DFT results

Formula & Symmetry & System & Theory & Result \\
\hline
Ti6PtNiSi8 & Pm & - & LDA & electronic density of states near the Fermi level (within about 0.4 eV) 0.605 states/eV per atom \\
Cs-Rb-Tl-Bi compound CsRbTlBi & Imm2, No. 44 & (010) slab, film 15.7 angstroms in thickness & HISS & calculated electronic band gap 0.4 eV \\